First-principles data

When an O atom (bonded to 3 In and 1 Zn; 2.80 Å from the defect) at interstitial H (charge -1; as H on metal; nearest metals Zn at 1.6 Å, Zn at 1.7 Å, Zn at 2.9 Å, Zn at 3.1 Å and In at 3.3 Å) in low-density a-InGaZnO4 (ρ = 5.53 g/cm³) is calculated with r2SCAN meta-GGA (remark: not checked against measurements; a learned potential made the glass; usually not the lowest form at this charge; without the cell's charged background, about 0.2 eV higher per unit of positive charge; with the core hole its sign may differ), the O 1s BE shift (initial state only) vs. mean O BE of the defect-free film is -0.27 eV and the initial-state chemical shift of the O 1s XPS binding energy from the same atom's defect-free value is -0.18 eV.